First-principles data

## FrRb4H5 (Immm, orthorhombic)
PET-MAD-S 1.6 (machine-learned potential) results
remark: without LO-TO splitting
top optical phonon: 699 cm⁻¹

## Ni5In (Cmmm, orthorhombic)
GGA-PBEsol results
remark: without LO-TO splitting
top optical phonon: 270 cm⁻¹

## TiNb2Ga4 (I4/mmm)
GGA-PBEsol results
remark: without LO-TO splitting
top optical phonon: 324 cm⁻¹

## RbKPtTe2 (Imm2, orthorhombic)
GGA-PBEsol results
remark: without LO-TO splitting
top optical phonon: 184 cm⁻¹

## La2YNi (Pnma)
GGA-PBEsol results
remark: without LO-TO splitting
top optical phonon: 152 cm⁻¹

## ScZrRuIr (F-43m)
PET-OMAD-S (machine-learned potential) results
remark: without LO-TO splitting
top optical phonon: 265 cm⁻¹

## TiWNi2Si2 (P21/m, monoclinic)
SevenNet-0 (machine-learned potential) results
remark: without LO-TO splitting
top optical phonon: 374 cm⁻¹

## Ti2WGe2 (P4/mbm, tetragonal)
PET-OMat-S (machine-learned potential) results
remark: without LO-TO splitting
top optical phonon: 329 cm⁻¹

## Zr4NiGa (I422, tetragonal)
MACE-MPA-0 (machine-learned potential) results
remark: without LO-TO splitting
top optical phonon: 170 cm⁻¹

## BaRhPt2Ga4 (R-3m, rhombohedral)
GGA-PBEsol results
remark: without LO-TO splitting
top optical phonon: 200 cm⁻¹

## RbHgTlCl6 (P312, trigonal)
MACE-MPA-0 (machine-learned potential) results
remark: without LO-TO splitting
top optical phonon: 254 cm⁻¹

## Ag4Zn (C2/m)
GGA-PBEsol results
remark: without LO-TO splitting
top optical phonon: 171 cm⁻¹